Simulation summary

compound	case	theory	remark	shortest Si-Al contact [Å]	normal expansion relative to the clean grain boundary [Å]
Si at the Σ3 (111)[1-10] symmetric tilt grain boundary (coherent twin) in fcc Al	substituting for Al, 1.21 solute atoms per nm²	r2SCAN meta-GGA	the solute's site lies off the boundary plane	2.81	-0.03